GGA-PBE predicts that Cs4HfZrIBr11 (Cm) (remark: doubtful: it includes the strain energy of another functional's geometry) has an enthalpy of mixing ΔH_mix from the R-3m end members Cs4HfZrI12 and Cs4HfZrBr12 of 3.256 meV atom⁻¹.